Simulation summary

AgCoZr4 [P4/mcc], (101) surface, 8.3-Å-thick slab / GAM (remark: doubtful: it includes the strain energy of another functional's geometry) / surface formation energy 1.89 J/m^2
Ga2In3As2Sb3 [R3m], (11-20) surface, 6.6-Å-thick slab / r2SCAN / surface formation energy 0.53 J/m^2